Calculated properties

Q: What does PBE0 give for a Ti substitutional on Zr (TiZr) in monoclinic ZrO2 (remark: the host may rearrange around Ti_Zr(+2))?
A: The (2+/1+) charge transition level above the VBM is 0.61 eV.

Task: estimate the r2SCAN+rVV10 with HSE06 band edges result for interstitial H (H_i) in sodium thulium indium selenide (Na3Tm2InSe6) (C2/m) (remark: 4f levels left out).
Answer: (1+/1-) charge transition level above the VBM 1.62 eV and (1+/1-) charge transition level below the CBM 0.59 eV

Q: What does HSE06 give for a N substitutional on O (NO) in sillimanite (Al2SiO5) (8d site (0.22, 0.01, 0.87)) (remark: further charges may be stable)?
A: The (0/1-) charge transition level above the VBM is 2.98 eV and the (0/1-) charge transition level below the CBM is 4.09 eV.

Task: estimate the r2SCAN with HSE06 band edges result for a F substitutional on O (FO) in Ga4SiO8 (C2/m) (4i position, fractional coordinates 0.15, 0, 0.21).
Answer: (1+/0) charge transition level above the VBM 4.55 eV and (1+/0) charge transition level below the CBM 0.04 eV

Q: What does HSE06 give for a N substitutional on P complexed with a missing P atom (NP–VP) in zinc-blende GaP (remark: N_P–v_P(-3) can rearrange into a lower defect; N_P–v_P can rearrange into a lower defect)?
A: The (1-/3-) charge transition level above the VBM is 1.98 eV and the (1-/3-) charge transition level below the CBM is 0.26 eV.

Task: estimate the r2SCAN+rVV10 with HSE06 band edges result for an Al substitutional on Zn (AlZn) in cadmium zinc selenide (CdZnSe2) (Pmn21).
Answer: (1+/0) charge transition level above the VBM 1.83 eV and (1+/0) charge transition level below the CBM 0.02 eV

Q: What does DD-RSH-CAM give for a C substitutional on P (CP) in zinc indium tin phosphide (ZnIn2SnP4) (I-42m)?
A: The (0/1-) charge transition level above the VBM is 0.03 eV and the (0/1-) charge transition level below the CBM is 1.49 eV.

Q: What does HSE06 give for Si vacancy in Ca2GeSiN4 (I-4)?
A: The (1-/4-) charge transition level above the VBM is 2.95 eV and the (1-/4-) charge transition level below the CBM is 2.05 eV.

Q: What does r2SCAN+rVV10 with HSE06 band edges give for Cd on the Te site (CdTe) in magnesium cadmium telluride (MgCd4Te5) (R3m) (crystallographic site 3a located at 0, 0, 0.75) (remark: further charges may be stable)?
A: The (2+/0) charge transition level above the VBM is 0.83 eV, the (2+/0) charge transition level below the CBM is 0.95 eV, the (0/1-) charge transition level above the VBM is 1.64 eV and the (0/1-) charge transition level below the CBM is 0.14 eV.

Task: estimate the DD-RSH-CAM result for a Li interstitial (Li_i) in α-Li2O.
Answer: (1+/0) charge transition level above the VBM 8.98 eV and (1+/0) charge transition level below the CBM 0.14 eV

Task: estimate the PBE0 result for a N substitutional on O complexed with a missing Al atom (NO–VAl) in α-Al2O3 (R-3c) (remark: N_O–v_Al(+1) can rearrange into a lower defect; N_O–v_Al can rearrange into a lower defect).
Answer: (1+/0) charge transition level above the VBM 2.67 eV

Q: What does HSE06 give for a Ti substitutional on Ta (TiTa) in Ta6Sr3Si4O26 (P-62m)?
A: The (1-/2-) charge transition level above the VBM is 4.62 eV and the (1-/2-) charge transition level below the CBM is 0.09 eV.

Task: estimate the r2SCAN with HSE06 band edges result for a Tm substitutional on Cd (TmCd) in stannite CdCu2GeSe4 (remark: 4f levels left out).
Answer: (1+/0) charge transition level above the VBM 0.84 eV and (1+/0) charge transition level below the CBM 0.01 eV

Q: What does DD-RSH-CAM give for Cl on O's site in YScO2(O2) (Cm) (site 2a at 0.78 0 0.66)?
A: The (1+/0) charge transition level above the VBM is 3.34 eV, the (1+/0) charge transition level below the CBM is 3.60 eV, the (0/1-) charge transition level above the VBM is 3.36 eV and the (0/1-) charge transition level below the CBM is 3.59 eV.

Task: estimate the HSE06 result for a missing Y atom (VY) in ZnY2Se4 spinel (remark: further charges may be stable).
Answer: (3+/1+) charge transition level above the VBM 0.28 eV, (3+/1+) charge transition level below the CBM 0.78 eV, (1+/3-) charge transition level above the VBM 0.91 eV and (1+/3-) charge transition level below the CBM 0.15 eV

Q: What does r2SCAN with HSE06 band edges give for a Cl substitutional on O (ClO) in barium silver oxide (BaAg2O2) (I41/amd) (remark: further charges may be stable)?
A: The (1+/1-) charge transition level above the VBM is 2.37 eV and the (1+/1-) charge transition level below the CBM is 0.69 eV.